AsGa2Se (space group P4/mmm), (110) slab
functional: DFT (PBEsol)
γ_surf: 0.3 J m-2

In2O5Pb (space group Cmcm), (100) slab
functional: DFT (r2SCAN)
γ_surf: 0.8 J m-2

CoHf2Si2 (space group C2/m), (20-1) slab
functional: DFT (r2SCAN)
γ_surf: 2.1 J m-2

SrGa2O4 (space group P21/c), (110) surface
functional: DFT (r2SCAN)
γ_surf: 1.1 J m-2

BiSbTe2S (space group R3m), (11-20) surface
functional: r²SCAN+rVV10
γ_surf: 0.5 J m-2

MoO32Zr15 (space group P1), (03-2) slab
functional: DFT (r2SCAN)
γ_surf: 1.3 J m-2

IrNiZr (space group P6_3/mmc), (10-12) slab, nonmagnetic calculation
functional: DFT (r2SCAN)
γ_surf: 2.3 J m-2

Co2Si7U3 (space group Cmmm), (110) slab
functional: DFT (r2SCAN)
γ_surf: 1.6 J m-2

BiGaSn2 (space group R3m), (01-15) slab
functional: r²SCAN+rVV10
γ_surf: 0.7 J m-2

HfNi6Si4 (space group R-3m), (11-20) slab
functional: DFT (r2SCAN)
γ_surf: 1.9 J m-2

CdO6V2 (space group C2/m), (20-1) slab
functional: DFT (r2SCAN)
γ_surf: 0.4 J m-2

KCu7Ga8O16 (space group C2/m), (130) surface
functional: DFT (r2SCAN)
γ_surf: 0.8 J m-2

AsPSiZn (space group I2_12_12_1), (013) slab
functional: DFT (r2SCAN)
γ_surf: 0.9 J m-2

Mg3ZnSe4 (space group Pmn21), (120) surface
functional: r²SCAN+rVV10
γ_surf: 0.6 J m-2

DyInPt2 (space group P6_3/mmc), (10-10) slab
functional: DFT (PBEsol)
γ_surf: 1.5 J m-2

BiCaSe4Y (space group P2/m), (111) slab
functional: DFT (r2SCAN)
γ_surf: 0.4 J m-2

GaGeO2 (space group R-3m), (01-18) surface
functional: DFT (r2SCAN)
γ_surf: 0.7 J m-2

brezinaite (Cr3S4), (100) slab
functional: DFT (r2SCAN)
γ_surf: 0.6 J m-2

Ga2GeN4Zn (space group I-42m), (102) slab
functional: DFT (r2SCAN)
γ_surf: 2.0 J m-2

BeGeLi2O4 (space group I-4), (110) slab
functional: DFT (r2SCAN)
γ_surf: 1.6 J m-2

Ga2S2Te (space group I4_1md), (100) slab
functional: DFT (r2SCAN)
γ_surf: 0.5 J m-2

Br3CdRb (space group Pnma), (110) slab
functional: r²SCAN+rVV10
γ_surf: 0.3 J m-2

Ba2GaPrS5 (space group Ima2), (211) slab
functional: DFT (r2SCAN)
γ_surf: 0.6 J m-2

Ag4O5Te (space group C2/c), (40-1) slab
functional: DFT (r2SCAN)
remark: may be polar
γ_surf: 0.7 J m-2

FeGa4Rh5 (space group P4/mmm), (103) slab
functional: DFT (r2SCAN)
γ_surf: 1.8 J m-2

Ni15O32Si8Zn (space group C2/m), (20-1) slab
functional: r²SCAN+U
γ_surf: 1.9 J m-2

Pt3Sc2Ti (space group Immm), (112) slab
functional: DFT (PBEsol)
γ_surf: 1.6 J m-2

Ti6ZnSb (space group Pm-3), (210) surface
functional: DFT (r2SCAN)
γ_surf: 1.7 J m-2

AlCa3N3 (space group P2_1/c), (100) slab
functional: DFT (r2SCAN)
γ_surf: 1.0 J m-2

Y4HfN4 (space group R-3m), (0001) surface
functional: DFT (r2SCAN)
γ_surf: 1.2 J m-2

BaY2ZnO5 (space group Pnma), (100) surface
functional: DFT (r2SCAN)
γ_surf: 1.2 J m-2

Gd3WO6(BO3) (space group P63), (10-11) surface
functional: DFT (r2SCAN)
γ_surf: 1.1 J m-2